Calculated properties

Task: estimate the rev-vdW-DF2 result for the elementary step Ru(CH$_3$NC(CH$_3$)NCH$_2$)* ⟶ Ru* + CH$_3$NC(CH$_3$)NCH$_2$* on Al/Ru-terminated RuAl(110) (remark: the saddle has no imaginary mode on a rigid slab).
Answer: d$_{TS}$(Ru-N), breaking bond 2.65 angstrom, transition-state net Bader charge of the adsorbate -1.50 e and ΔZPE‡ (forward) 0.04 eV

Q: What does rev-vdW-DF2 give for the reaction Ru(Me-amd)2(CO)2* → Ru(Me-amd)(CO)2* + Me-amd* on Ru(10-15) precovered with 23.6 B per nm² (1.69 nm² cell, Me-amd: N,N'-dimethylacetamidinate) (remark: the search may have missed a lower arrangement of the layer; the barrier may be too low, as DFT didn't follow the whole path)?
A: The d$_{TS}$(Ru-N), breaking bond is 3.21 angstrom, the magnitude of the imaginary frequency at the transition state in the rigid-slab approximation is 43 cm^-1, the transition-state net Bader charge of the adsorbate is -1.46 e and the ΔZPE‡ (forward) is -0.06 eV.